Simulation summary

Formula, Method, Result
O on a fourfold site next to Ti and Mg in Y₂O₃ at a relative chemical potential Δμ(O) of −2 eV, "Our DFT code (r²SCAN, Freysoldt)", first-electron relaxation energy 0.987 eV; photoionization energy of the first trapped electron 1.97 eV
threefold vacancy beside Sc in HfO2 at Δμ(O) = −2.6 eV, HSE06, first-electron relaxation energy 1.18 eV; photoionization energy of the first trapped electron 2.92 eV; BE 0.913 eV
four-coordinate vacancy in ZrO₂ at a relative chemical potential Δμ(O) of −2 eV, "VASP (HSE06 single points, Freysoldt)", first-electron relaxation energy 1.25 eV; photoionization energy of the first trapped electron 3.23 eV; defect correlation energy U 0.326 eV; BE 0.000 eV